compound & space group & system & experiment & theory & remark & result \\
\hline
GaSc2Al2N5 & C2 & - & - & r2SCAN+SOC & doubtful: it includes the strain energy of another functional's geometry & ΔE$_{f}$ -1.45 eV per atom \\
MgLuY & I4mm & - & - & r²SCAN & - & polarization-averaged intraband plasma energy 2.781 eV; intraband plasma frequency ω$_{p}$ (E ∥ ab) 2.701 eV; c-axis Drude plasma frequency 2.933 eV; ρ$_{0λ}$ averaged over transport directions 19.45 10⁻¹⁶ Ω m²; in-plane ρλ product 21.08 10⁻¹⁶ Ω m²; ρλ figure of merit for c-axis transport 16.84 10⁻¹⁶ Ω m² \\
hexagonal GeSb4Te7 & P-3m1 & +0.8% uniaxial strain along [1-100] & unstrained GeSb4Te7 (trigonal, P-3m1): a = 4.25, c = 23.852 Å, density = 6.503 g/cm³ (calculated from lattice parameters) & r2SCAN+rVV10 & - & length of lattice vector a 4.293 Å; lattice constant c 23.99 Å; volumetric mass density 6.331 g/cm3; average distance from each atom to its closest neighbor 3.007 Å; shortest Sb–neighbor distance in the first coordination shell 2.994 Å; largest Sb–ligand distance in the first coordination shell 3.178 Å \\
Sn$_{2}$C$_{3}$ & I$\bar{4}$m2 & - & - & TM & - & electronic density of states near the Fermi level (within about 0.2 eV) 0.075 states/eV per atom \\
Hf$_{2}$Zr$_{4}$Ni$_{3}$Ru$_{3}$ & I4/mmm & - & - & SevenNet-l3i5 (machine-learned potential) & - & ΔE$_{f}$ -0.51 eV per atom \\
Y$_{3}$Co$_{2}$Ga & P4/mmm & - & - & HSE06 & - & ΔE$_{f}$ -0.50 eV per atom \\
TaRhPt & P6$_{3}$/mmc & - & - & r²SCAN & - & ΔE$_{f}$ -0.62 eV per atom \\
Sc2YAl2N5 & R3m & - & - & SevenNet-0+D3(BJ) (machine-learned potential) & - & ΔE$_{f}$ -1.64 eV per atom \\